Calculated properties

AgCo2Ni (P4/mmm)
functional: r2SCAN
DOS near EF (about ±0.2 eV): 0.980 states/eV per atom
spin polarisation near the Fermi level: -75.48 %
maximum local spin moment: 2.071 μB

L12 PdCu3 (Pm-3m), +2% uniaxial strain along [001]
functional: mBEEF
DOS near EF (about ±0.2 eV): 0.370 states/eV per atom
mean Fermi velocity ⟨vF⟩: 7.139 10⁵ m/s

MnFeCo2Ni4 (Pmm2), -4.5% biaxial strain in the (001) plane, other dimensions held
functional: revTPSS
DOS near EF (about ±0.2 eV): 0.884 states/eV per atom
spin polarisation near the Fermi level: -9.84 %
maximum local spin moment: 2.993 μB

SSn3 (Pmm2)
functional: r2SCAN
remark: doubtful
DOS near EF (about ±0.2 eV): 0.336 states/eV per atom
mean Fermi velocity ⟨vF⟩: 8.226 10⁵ m/s

AuPd3Zr4 (Pm)
functional: r2SCAN+D3(BJ)-ATM
DOS near EF (about ±0.2 eV): 0.917 states/eV per atom

Ca2GaPt2 (Immm)
functional: r2SCAN
DOS near EF (about ±0.2 eV): 0.394 states/eV per atom
VRH shear modulus G: 38.83 GPa
VRH Young's modulus: 101.6 GPa
Poisson's ratio (Voigt–Reuss–Hill average): 0.308
longitudinal acoustic velocity (polycrystalline average): 4.057 km s⁻¹
transverse elastic wave velocity in the polycrystal: 2.138 km s⁻¹

Cu2Al5 (I4/mmm)
functional: WC
DOS near EF (about ±0.2 eV): 0.370 states/eV per atom

Fe3In (P63/mmc), spins parallel
functional: r2SCAN
DOS near EF (about ±0.2 eV): 0.504 states/eV per atom
spin polarisation near the Fermi level: -35.90 %
maximum local spin moment: 2.733 μB